Calculated properties

We ran r²SCAN+rVV10 on Ge7Si5 (P31m) and found that its density is 4.20 g/cm3, its decomposition energy ΔEd (compound minus competing phases) is 26 meV/atom and its energy of cohesion is 4.35 eV per atom.

When AlB2-type zirconium diboride is calculated with r2SCAN meta-GGA, the constant-volume dP/dT at 300 K calculated with the r2SCAN functional is 3.58 MPa/K.

We ran r²SCAN, of the electrons alone, at long wavelengths on NaBiW2O8 (sodium bismuth tungstate) (I-4) and found that its birefringence is 0.062 and its refractive index (RI) is 2.130.

When AtO3H (P2_12_12_1) is calculated with HSE06 with spin-orbit coupling, the HSE06 Rashba coefficient αR at the CBM is 0.86 eV Å, the fraction of the CBM spin texture along a single axis (HSE06) is 71 %, the HSE06-calculated overall uniaxial share of spin polarisation at the conduction band edge is 70 %, the valley splitting energy at the top of the valence band with the HSE06 hybrid functional is 0.000 meV and the difference between the minimum direct gap and the fundamental gap (HSE06+SOC) is 0.08 eV.

When the Hg-Tl compound Hg3Tl (Pm-3m) is calculated with r2SCAN meta-GGA, the ΔEf is -0.04 eV per atom.

When InGaSeS (P-6m2) is calculated with r²SCAN+rVV10, the density is 4.81 g/cm3, the decomposition energy ΔEd (compound minus competing phases) is 34 meV/atom and the energy of cohesion is 3.54 eV per atom.

When molybdenum aluminum boride (Mo3Al2B10) (R-3m) is calculated with r²SCAN+rVV10, the calculated band gap Eg is 0.00 eV.

We ran the Bethe-Salpeter equation (on r²SCAN's bands) on Y2O2(O2) (P-3m1) (gap: G0W0) and found that its S1 exciton binding energy (BSE) is 1.831 eV, its energy offset ΔE of the lowest optically bright exciton from the lowest singlet state is 0.000 meV, its offset above S1 of the lowest singlet exciton that is not optically dark is 0.000 meV, its total oscillator strength f_tot of the first bright exciton is 0.30 per nm³, its first bright exciton's oscillator strength in its most strongly absorbed polarisation is 0.5 per nm³ and its E(S1) − E(T1) is 1013.0 meV.